Computed values

compound & symmetry & system & functional & result \\
\hline
TlAlPo₂ & I4/mcm, #140 & - & DFT-HSE06 & calculated electronic band gap 0.69 eV \\
Ca₂AuO₂Br & R3̄m, #166 & neutral Au antisite on the Br site, 24-atom supercell & GW (G0W0@PBEsol) & calculated maximum gap around the Fermi energy 4.095 eV; calculated energy gap between occupied and unoccupied states 4.095 eV \\